DFT results

Crystal, Space group, Case, Method, Calculated energy band gap [eV]
RaMg2S3(010) slab, "Immm, No. 71", 13.0 Å film, HSE06, 3.09
Sc2Zn2O5(10-10) slab, "P-3m1, No. 164", 5.5 Å film, r2SCAN, 2.28
UNI, P4/nmm, "sheet, 1 layer", LDA+U, 0.88
GaAl4As3Sb2, I-4m2, "(100) surface, 6.2 Å film", PBEsol, 0.00